Calculated properties

At the HSE06 level, C_O–La_Hf in baddeleyite-type hafnium oxide (3-fold Hf-coordinated O site, mean distance 2.08 Å, total magnetic moment 1 μB for q = +2 and 2 μB for q = +1, metastable configuration for q = +1) (remark: it has rearranged away from the named sites; one charge is never the lowest (negative U); such energies were too low in their lab check) shows a vertical emission energy for radiative electron capture at charge state +2 of 0.66 eV and an E_abs for electron photoemission to the conduction band from q = +1 (vertical) of 2.77 eV.